Compound; Functional; Remark; Segregation energy from its most stable site in bulk W (negative if bound) [eV]
diffusive transport of oxygen along the Σ5[001](310) symmetric tilt GB in tungsten (bcc); RPBE; the same calculation in r2SCAN missed its lab check; -2.52